Computed values

[r²SCAN+rVV10] K2HN3C3O3 (space group Cmcm), neutral C monovacancy (VC) (site 1 of 2), 24 atoms per supercell, pure elements as reference (remark: doubtful: it includes the strain energy of another functional's geometry): ΔE_f = 4.11 eV
[AM05] MnTa3 (space group Pm-3n), neutral Ta on the Mn site (TaMn), supercell size: 32 atoms, chemical potential limit: Mn-rich (remark: doubtful: it includes the strain energy of another functional's geometry): ΔE_f = 0.54 eV
[PBEsol] AlGa4In3N8 (space group R3m), neutral In self-interstitial (In(i)), 48 atoms per supercell, pure elements as reference: ΔE_f = 5.04 eV
[PBEsol] Ta3Ti3C4Si2 (space group P-3m1), neutral Ta monovacancy (VTa) (6-fold site), 48 atoms per supercell, pure elements as reference: ΔE_f = 6.26 eV
[r²SCAN+D4] CaSrO2 (space group P4/mmm), neutral O monovacancy (VO) (next to 4 Ca and 2 Sr), 32 atoms per supercell, pure elements as reference: ΔE_f = 7.00 eV
[r²SCAN] GaCaI3 (space group C2/m), neutral Ca monovacancy (VCa), 30 atoms per supercell, pure elements as reference: ΔE_f = 4.85 eV
[HSE06] Cu6Pd (space group R-3m), neutral Pd on the Cu site (PdCu) (site 3 of 3), supercell size: 28 atoms, chemical potential limit: Cu-rich (remark: doubtful: it includes the strain energy of another functional's geometry): ΔE_f = -0.13 eV
[OFR2] NbTaSi3C5 (space group P3m1), neutral Ta self-interstitial (Ta(i)), 40 atoms per supercell, pure elements as reference (remark: doubtful: it includes the strain energy of another functional's geometry): ΔE_f = 4.04 eV
[HSE06] Al2AgAu2La (space group P-3m1), neutral Ag monovacancy (VAg), 24 atoms per supercell, pure elements as reference (remark: doubtful: it includes the strain energy of another functional's geometry): ΔE_f = 0.92 eV
[MACE-MPA-0 (machine-learned potential)] Zr3Se2Te4 (space group P-3m1), neutral Zr monovacancy (VZr) (next to 6 Te), 36 atoms per supercell, pure elements as reference (remark: doubtful: it includes the strain energy of another functional's geometry): ΔE_f = 4.62 eV
[r²SCAN+D3(BJ)-ATM] Ti5VC3 (space group Cmmm), neutral Ti vacancy (site 3 of 4), 36-atom cell, from the pure elements: ΔE_f = 5.05 eV
[MACE-MPA-0 (machine-learned potential)] AlPt5 (space group P-62m), neutral H in an interstitial position (H(i)), supercell size: 36 atoms, chemical potential limit: Al-rich: ΔE_f = 0.46 eV
[AM05] NiMnSe2O8 (space group P-3m1), neutral Mn on the Se site (MnSe), 36 atoms per supercell, pure elements as reference (remark: not the ground state; doubtful: it includes the strain energy of another functional's geometry): ΔE_f = -2.82 eV
[HSE06] NiPt3Ti4Ge4 (space group Amm2), neutral Ge monovacancy (VGe) (next to 4 Pt), 24 atoms per supercell, pure elements as reference (remark: doubtful: it includes the strain energy of another functional's geometry): ΔE_f = 4.14 eV
[HSE06] La3PtSi3 (space group P-1), neutral Si vacancy (next to 2 Si), 28-atom cell, from the pure elements (remark: doubtful: it includes the strain energy of another functional's geometry): ΔE_f = 2.51 eV
[r²SCAN+rVV10] ScZnGaAl (space group Pmmm), neutral Sc vacancy, 32-atom cell, from the pure elements: ΔE_f = 2.95 eV